Calculated properties

As₄BaMg₄Sr in #164
functional: PET-MAD-S 1.6 (machine-learned potential)
isotropic shear modulus μ (Hill approximation): 36.43 GPa
Hill Young's modulus E_H: 86.67 GPa
C11: 94.05 GPa
C12: 23.62 GPa
C13: 23.65 GPa
C33: 88.95 GPa

RuSbTa in #216
functional: LDA+SOC
isotropic shear modulus μ (Hill approximation): 76.56 GPa
Hill Young's modulus E_H: 203.9 GPa
C11: 301.3 GPa
C12: 152.9 GPa
C44: 78.18 GPa
Poisson's ratio (Voigt–Reuss–Hill average): 0.332